Calculated properties

Q: What does DFT-PBEsol give for NaLi<sub>6</sub>BiO<sub>6</sub> [R-3m]?
A: The computed band-gap energy is 1.36 eV.